Calculated properties

At the DFT (r2SCAN) level, a titanium atom occupying a silicon lattice site complexed with a magnesium atom occupying a silicon lattice site in 4H-SiC (Si(k) and Si(k) sites, total magnetization 1 μ_B (q = -1) and 0 μ_B (q = -2)) (remark: such energies were too low in their lab check) shows an Eem for electron capture at q = -1 (vertical, if radiative) of 1.46 eV, a vertical optical ionization energy, electron to the conduction band, initial charge state -2 of 2.01 eV, an Eem^vert (h⁺ capture, initial q = -2) of 0.60 eV and a vertical valence-band-to-defect transition energy, initial charge -1 of 1.15 eV. According to HSE06 + transition-state theory with r2SCAN prefactors, a-In-Sn-Zn-O (In:Sn:Zn = 4:1:1) containing an H_i defect (150-atom supercell, sample 5) (remark: a learned potential made the glass; the activation energy is too high, to judge by measurements on In-Ga-Zn oxides) has an activation energy of the defect's diffusivity at charge +1, 100 to 400 °C of 1.22 eV and a log D0 (base 10, D0 in cm²/s) from the Arrhenius relation D = D0 exp(-Ea/kT), q = +1, 100 to 400 °C of -1.3. At the B3LYP-D4/C-PCM level, the first activated complex formed as H₃PO₄ splits the aluminum–oxygen bond of Al(OH)₂(H₂O)-OAl(OH)₂(H₂O) (a cluster mimicking Al₂O₃) in aqueous solution (3 further explicit waters, etchant at 1 mol/L, a path on which the metal first binds the new group; at this point: Al-O forms) shows an imag. freq. (abs. value) of 118 cm-1 and an Al-O distance (forming bond) of 2.492 angstrom. According to DFT (PBEsol), wurtzite GaN with 25% Zn and 25% Sn on the cation sublattice (stress-free, Ga₂₄Zn₁₂Sn₁₂N₄₈ SQS supercell, one configuration) (remark: the same calculation in HSE06 missed its lab check) has a theoretical electronic band gap (counting any defect levels) of 0.04 eV. At the optB88-vdW//rev-vdW-DF2 level, SiH₃SiH₂SiH₂ adsorbate on RuSi(110) in the CsCl structure, terminated by both Ru and Si, carrying 12.3 preadsorbed O per nm² (0.97 nm² surface supercell) (remark: the same calculation in rev-vdW-DF2 missed its lab check on clean surfaces; the surface itself rearranges; the layer rearranges into a lower form than its reference; the search may have missed a lower arrangement of the layer; may include a further rebuilding of the surface) shows a formation energy w.r.t. SiH₄(g) + H₂(g) of -0.19 eV. According to r2SCAN+rVV10, the etch step (*Ge)2Ge(OH)2 + H2O(g) + NH3(g) → (*Ge)Ge(OH)3 + *GeH + NH3(g) (H2O breaking the Ge-Ge back bond, with NH3 as the proton's relay; once the site has reacted with 1 H2O) on H-Ge(100) surface (2×1, 1 H on each dimer atom) (1.28 nm² supercell) (remark: this method missed its lab check on barriers; a barrierless path may exist; a higher saddle may lie on the way; the saddle covers only a later part of the step; the saddle covers only part of the step) has a reverse activation barrier with respect to the adsorbed final state of 0.86 eV. At the hybrid DFT (HSE06) level, an indium-site vacancy complexed with a nitrogen atom occupying a phosphorus lattice site in cubic InP in F-43m (charge -2, spin 1/2, about Cs symmetry, nucleus: In with 4 P at 2.53 to 2.60 Å, 6.37 Å from the atom with the most spin, mean of 2 alike) (remark: the isotropic part lacks core polarization) shows a ¹¹⁵In isotropic hyperfine constant of 36.7 MHz and a b(¹¹⁵In) (A∥ = a + 2b) of 3.52 MHz. At the HSE06 ΔSCF on r2SCAN+rVV10 geometries level, a surface O atom (bonded to H and 2 Zr, and to Al of the adsorbate; level with the adsorbate-free surface's top heavy atom) beside the adsorbed product of the step O-H* + AlMe2(OiPr) → O-AlMe(OiPr)* + CH4 on hydroxylated monoclinic ZrO₂(001) surface (7.5 bridging OH/nm²) (coverage 0.93 × 10¹⁴ cm⁻²) (remark: its lab check passed, but had no case like this; the product may have lower forms) shows an EB(O 1s) (adsorbate-free surface E_vac = 0, calibrated to one experimental line) of 536.92 eV and an O 1s core-level shift with respect to the substrate line of 1.87 eV. At the HSE06 on r2SCAN geometries level, an In atom (bonded to 6 O; 3.68 Å from the defect) at interstitial H (charge -1; as H on metal; nearest metals Ga at 1.9 Å, Ga at 2.0 Å, In at 2.0 Å, Zn at 2.6 Å and In at 3.3 Å) in amorphous In-Ga-Zn-O (In:Ga:Zn = 2:3:1) (remark: such values missed their lab check, which had only other elements; a learned potential made the glass; usually not the lowest form at this charge) shows a ¹¹⁵In nuclear quadrupole coupling constant (C_Q) of 107 MHz. According to DFT (r2SCAN), the RhSi (110) surface in P2₁3 (B20 structure, 16.6 Å slab, relaxed in the 1×1 cell, cut between atomic planes 0.44 Å apart, with Si outermost on both sides, for the Rh atom 1.41 Å below the outermost atom) has an outward displacement from the ideal bulk position of 0.08 angstrom, an in-plane shift Δr∥ from the bulk lattice site of 0.03 angstrom, a Bader charge of -0.81 e and a shortest rhodium-silicon distance of 2.402 angstrom. At the binary-encounter-Bethe (BEB) theory on G0W0 levels//ωB97X-D3(BJ) level, gaseous As(SH)3 (name: tris(sulfanyl)arsine) (remark: this method missed its lab check) shows a peak electron-impact TICS of 17.2 Å². According to LAK with a full core hole on r2SCAN geometries, an O atom (neighbours In at 2.11 Å (which has 6 O), In at 2.16 Å (5 O), In at 2.17 Å (6 O), In at 2.37 Å (6 O)) in low-density amorphous structure of InGaZnO₄ at 5.24 grams per cubic centimetre (defect-free quenched configuration #8, spectral broadening 1 eV, measured ZnO peak used as the energy calibration standard) (remark: not checked against measurements; a learned potential made the glass) has an O K-edge absorption intensity at the top of peak 1 of 3 (as a cross section) of 1.33 Mb, an O K-edge XAS peak cross-section (peak 2 of 3) of 1.00 Mb and a σ_peak (O K-edge XAS, peak 3 of 3) of 0.38 Mb. According to rev-vdW-DF2, the fragmentation of adsorbed Al(CH₂CHCH₂)(CH₃) into Al(CH₂CHCH₂) and CH₃ adspecies on Al-terminated NiAl(100) has a dTS(Al-C), breaking bond of 3.49 angstrom, a modulus of the imaginary harmonic frequency of the transition structure on a rigid slab of 54 cm-1, a net charge on the adsorbate at the saddle point (Bader partitioning) of -2.01 e and a ZPE correction to the forward barrier of -0.03 eV. According to DD-r2SCAN, a nitrogen atom occupying an oxygen lattice site in rhombohedral LaAlO₃ in R-3c (spin magnetic moments of 0 and 1 μB in charge states +3 and +2, respectively, metastable in charge state +3) (remark: one charge is never the lowest (negative U)) has a mass-weighted atomic displacement between the relaxed +3 and +2 charge states of 7.24 amu^½ Å and a largest shift in atomic position between the relaxed +3 and +2 charge states of 1.16 angstrom. At the r2SCAN ΔSCF on r2SCAN+rVV10 geometries level, a C atom (bonded to O, and to Al of the surface) of intact adsorbed CO on F/AlN(0001) at θ = 0.75 F per surface Al (coverage 1.00 × 10¹⁴ cm⁻²) (remark: its lab check passed, but had no case like this; the slab has an unscreened polarization field; the slab's own field lowers the top's lines by roughly 0.55 eV against the substrate's; a bond of the surface opens; less sure, as electrons probably drifted into a level that the hole pulls down) shows an EB(C 1s) (adsorbate-free surface E_vac = 0, calibrated to one experimental line) of 295.35 eV. According to DFT (r2SCAN), Ru₂Al₃ in I4/mmm (Os₂Al₃ structure, sheared on the (001) plane in the [010] direction, all other stresses zero) has a deformation energy (1.4% strain in shear) of 1.0 meV per atom, a deformation energy (3.5% strain in shear) of 6.4 meV per atom, a deformation energy (7% strain in shear) of 25.6 meV per atom, a deformation energy (10.5% strain in shear) of 56.8 meV per atom, a deformation energy (14% strain in shear) of 98.4 meV per atom and a deformation energy (17.5% strain in shear) of 147.5 meV per atom. At the PBEsol on HSE06 geometries level, an oxygen-site vacancy complexed with a magnesium atom occupying a hafnium lattice site in HfZrO₄ in Pc (polar orthorhombic phase, Hf and Zr in alternate (001) planes, charge -1, spin 1/2, on the O site with 2 Hf and 1 Zr at a mean 2.11 Å, about C1 symmetry, nucleus: O with 2 Hf at 2.09 to 2.33 Å and 2 Zr at 2.16 to 2.23 Å, 2.23 Å from the atom with the most spin) shows a ¹⁷O isotropic hyperfine coupling constant of -10.7 MHz, a ¹⁷O anisotropic hfi parameter (A∥ − a)/2 of -3.85 MHz, a ¹⁷O quadrupolar coupling constant CQ of -1.05 MHz and a spin-up minus spin-down electron count in the atom's Voronoi cell of 0.066 electrons. According to r2SCAN-D4/SMD//B3LYP-D4, acid hydrolysis of the Si-C bond of Si(OH)₃-CF₃ by H₃O⁺ in water (cluster model of an as-deposited or plasma-treated low-k film) (with 3 extra explicit water molecules and 1 M etchant, via an associative route) (remark: this method missed its lab check; probably too high, as the hydronium must stay beside the bond) has a ΔG of the reactant complex vs. separated reactants (25 °C) of 25.6 kJ/mol, an activation free energy ΔG‡ from the isolated reactants to TS1 at 25 °C (H transfer with formation of the Si-O bond) of 97.6 kJ/mol, a ΔGIM relative to the sum of the isolated reactants (adduct intermediate, T = 25 °C) of 78.2 kJ/mol, a Gibbs free energy change from the separate reactants to transition state 2 (Si–C bond rupture with 2 H transfers) at 25 °C of 144.6 kJ/mol and a Gibbs free energy change from the separated reactants to the product complex at 25 °C of -75.3 kJ/mol. At the PBEsol ΔSCF on r2SCAN geometries level, an O atom (bonded to 3 Hf at 2.08 to 2.16 Å and 1 Ti at 2.23 Å; 2.9 Å from the defect's centre; 2.2 Å into the monoclinic HfO2(010) from the electrode's outer plane) at an O vacancy (2.2 Å into the monoclinic HfO2(010) from the electrode's outer plane) in a stack of monoclinic HfO2(010) between TiN(001) electrodes (remark: atoms' shifts narrowly missed their lab check; one small model of the interface; the stack has a lower, rebuilt form) shows an O 1s core-level shift (CLS) referenced to the same atom in the defect-free cell of -0.12 eV, an O 1s initial-state shift referenced to the same atom without the defect of -0.03 eV and a final-state term of ΔEB(O 1s) relative to the same atom in the defect-free model of -0.09 eV. According to LAK on r2SCAN geometries, an O atom (bonded to 3 In and 1 Zn; 3.39 Å from the defect) at interstitial H (charge +1; as a hydroxyl; nearest metals In at 2.5 Å, In at 2.6 Å, In at 2.6 Å, In at 2.7 Å and Ga at 2.8 Å) in amorphous In-Ga-Zn-O (In:Ga:Zn = 4:1:1) (remark: such values missed their lab check; a learned potential made the glass) has a ¹⁷O quadrupolar coupling constant C_Q of 1.55 MHz. At the r2SCAN+rVV10 level, the reaction Fe(CO)5 → Fe(CO)4* + CO (neutral ligand's displacement) on hydroxylated monoclinic HfO2(-111), with 2.3 terminal OH and 2.3 bridging OH per nm² (1.31 nm² cell) shows a formed Fe-O bond length in the final state (FS) of 2.13 angstrom. According to detailed balance with unit sticking on r2SCAN+rVV10//rev-vdW-DF2, AlH(CH₃)₂* on Al/Cu-terminated θ-CuAl₂(101) (remark: the same calculation in rev-vdW-DF2 missed its lab check on binding energies) has a log10 k_des(200 °C) in s⁻¹ of 0.0, a log10 k_des(300 °C) in s⁻¹ of 2.9 and a log10 k_des(400 °C) in s⁻¹ of 4.9. According to HSE06 on r2SCAN+rVV10 geometries, lithium and scandium co-doped zinc blende ZnO, 16.7 at.% Li and 16.7 at.% Sc on the cation sublattice (stress-free, Zn₃₂Li₈Sc₈O₄₈ SQS supercell, one configuration) (remark: not checked against measurements) has a total energy difference with respect to the wurtzite phase of 22.6 meV per formula unit. At the hybrid DFT (HSE06) level, Ga on Mg's site next to a vacancy of Mg in MgO in Fm-3m (charge +2, spin 3/2, about C2v symmetry, nucleus: Mg with 6 O at 2.03 to 2.20 Å, 4.78 Å from the atom with the most spin, mean of 2 alike) (remark: the isotropic part lacks core polarization) shows a ²⁵Mg A-tensor eigenvalue closest to zero of 1.00 MHz, a principal value of A(²⁵Mg) with the second-largest magnitude of 1.66 MHz and a largest-magnitude principal value of the ²⁵Mg hyperfine tensor of 1.66 MHz.